DFT results

Calculations on a neutral nitrogen-site vacancy (VN) (site 2 of 8) in Sc3InAl4N8 (No. 6) (relative to the pure elements, supercell of 48 atoms) with PBEsol yield a formation energy of 4.33 eV.
Calculations on neutral gallium on the aluminum site (GaAl) in BaGaAl (No. 129) (relative to the pure elements, supercell of 24 atoms) with r2SCAN+SOC yield a formation energy of -0.11 eV.
Calculations on a neutral germanium-site vacancy (VGe) (site 2 of 2) in BaLaRu2Ge2 (No. 99) (relative to the pure elements, supercell of 24 atoms) with LDA (remark: doubtful: it includes the strain energy of another functional's geometry) yield a formation energy of 3.65 eV.
With r2SCAN, we obtain for a neutral arsenic-site vacancy (VAs) (site 2 of 3) in In4PAs3 (No. 31) (relative to the pure elements, supercell of 32 atoms) (remark: doubtful) a formation energy of 2.65 eV.
Calculations on neutral hydrogen in an interstitial position (H(i)) in HfSnS2Te2 (No. 164) (relative to the pure elements, supercell of 24 atoms) with HSE06+D3(BJ) (remark: doubtful: it includes the strain energy of another functional's geometry) yield a formation energy of 0.52 eV.
Calculations on a neutral platinum-site vacancy (VPt) (7-fold site) in Sr2CaPt8Pd (No. 12) (relative to the pure elements, supercell of 36 atoms) with PBEsol yield a formation energy of 1.86 eV.
Calculations on neutral oxygen in an interstitial position (O(i)) in Cs2LaLuS4 (No. 164) (relative to the pure elements, supercell of 32 atoms) with PBEsol yield a formation energy of -1.04 eV.
Calculations on a neutral indium-site vacancy (VIn) (site 2 of 5) in In5Ga2P4As3 (No. 8) (relative to the pure elements, supercell of 42 atoms) with HSE06 (remark: doubtful: it includes the strain energy of another functional's geometry) yield a formation energy of 4.63 eV.
Calculations on a neutral scandium-site vacancy (VSc) (15-fold site) in Sc3PdO (No. 63) (relative to the pure elements, supercell of 30 atoms) with HSE06 (remark: doubtful: it includes the strain energy of another functional's geometry) yield a formation energy of 2.06 eV.
Calculations on a neutral Al-on-Hf antisite (12-fold site) in Hf6MoAl (C2/m) (32-atom cell, from the pure elements) with mBEEF (remark: doubtful: it includes the strain energy of another functional's geometry) yield a formation energy of -0.40 eV.
Calculations on a neutral nitrogen-site vacancy (VN) (site 3 of 4) in Sc7AlN8 (No. 47) (relative to the pure elements, supercell of 32 atoms) with OFR2 (remark: doubtful: it includes the strain energy of another functional's geometry) yield a formation energy of 4.09 eV.
Calculations on neutral titanium on the arsenic site (TiAs) (next to 3 Ti and 3 Zr) in Zr3TiSb2As2 (No. 156) (relative to the pure elements, supercell of 32 atoms) with r2SCAN yield a formation energy of 4.45 eV.
Calculations on a neutral Pt vacancy in Sn3PtS4Se4 (P3m1) (48-atom cell, from the pure elements) with rVV10 yield a formation energy of 4.10 eV.
With LDA, we obtain for a neutral Xe interstitial in PtSnS (Pca21) (24-atom cell, from the pure elements) (remark: doubtful: it includes the strain energy of another functional's geometry) a formation energy of 8.00 eV.
With PBEsol, we obtain for a neutral sulfur-site vacancy (VS) (site 4 of 4) in Cd4ZnS4Te (No. 8) (relative to the pure elements, supercell of 30 atoms) a formation energy of 3.06 eV.
With MACE-MPA-0 (machine-learned potential), we obtain for a neutral indium-site vacancy (VIn) in a sheet of InSb2Te4 (relative to the pure elements, supercell of 28 atoms) a formation energy of 0.71 eV.
With HSE06, we obtain for a neutral phosphorus-site vacancy (VP) (next to 1 As and 3 Ga) in Ga3P2As (No. 12) (relative to the pure elements, supercell of 36 atoms) (remark: doubtful: it includes the strain energy of another functional's geometry) a formation energy of 2.68 eV.
Calculations on a neutral nickel-site vacancy (VNi) in MgNi2In (No. 123) (relative to the pure elements, supercell of 32 atoms) with AM05 (remark: doubtful: it includes the strain energy of another functional's geometry) yield a formation energy of 0.32 eV.
With r2SCAN, we obtain for a neutral iridium-site vacancy (VIr) in Mg2NbIr (No. 216) (relative to the pure elements, supercell of 64 atoms) a formation energy of 5.74 eV.
With r2SCAN, we obtain for neutral titanium on the zirconium site (TiZr) in Zr2Ti3C5 (No. 166) (relative to the pure elements, supercell of 40 atoms) a formation energy of 0.07 eV.
Calculations on a neutral tellurium-site vacancy (VTe) (site 9 of 9) in BiSb5Te9 (No. 156) (relative to the pure elements, supercell of 45 atoms) with optB88-vdW (remark: doubtful: it includes the strain energy of another functional's geometry) yield a formation energy of 1.63 eV.
Calculations on a neutral tungsten-site vacancy (VW) (site 3 of 3) in HfW3N2 (No. 99) (relative to the pure elements, supercell of 24 atoms) with BLYP (remark: doubtful: it includes the strain energy of another functional's geometry) yield a formation energy of -0.98 eV.
With PBEsol, we obtain for the neutral sulfur self-interstitial (S(i)) in Hg2Zn4S3Se3 (No. 1) (relative to the pure elements, supercell of 24 atoms) a formation energy of 1.48 eV.
With PBEsol, we obtain for a neutral Pd-on-Hf antisite (site 1 of 3) in Hf5Co4Pd (P4/mmm) (40-atom cell, from the pure elements) a formation energy of 0.14 eV.
Calculations on a neutral phosphorus-site vacancy (VP) (site 8 of 8) in InGa3Al4P8 (No. 160) (relative to the pure elements, supercell of 48 atoms) with PBEsol yield a formation energy of 2.07 eV.
With r2SCAN, we obtain for neutral gallium on the phosphorus site (GaP) (site 2 of 2) in GaAl5P3Sb3 (No. 25) (relative to the pure elements, supercell of 24 atoms) a formation energy of 3.10 eV.
With LDA, we obtain for neutral boron in an interstitial position (B(i)) in NiAuAgIn2 (No. 156) (relative to the pure elements, supercell of 30 atoms) (remark: doubtful: it includes the strain energy of another functional's geometry) a formation energy of 0.64 eV.
With SCAN+rVV10, we obtain for neutral indium on the yttrium site (InY) in YInGeS4 (No. 4) (relative to the pure elements, supercell of 28 atoms) (remark: doubtful: it includes the strain energy of another functional's geometry) a formation energy of 4.72 eV.
Calculations on a neutral La vacancy in La2YO3 (P-3m1) (24-atom cell, from the pure elements) with vdW-DF-cx (remark: doubtful: it includes the strain energy of another functional's geometry) yield a formation energy of 2.09 eV.
With PBEsol, we obtain for the neutral arsenic self-interstitial (As(i)) in SrAuAs (No. 187) (relative to the pure elements, supercell of 36 atoms) a formation energy of 1.35 eV.
Calculations on neutral germanium on the strontium site (GeSr) in SrGeSe3 (No. 12) (relative to the pure elements, supercell of 30 atoms) with HSE06 (remark: doubtful: it includes the strain energy of another functional's geometry) yield a formation energy of 4.46 eV.
With PBEsol, we obtain for a neutral gallium-site vacancy (VGa) in La2Ir3Ga (No. 166) (relative to the pure elements, supercell of 24 atoms) a formation energy of 2.75 eV.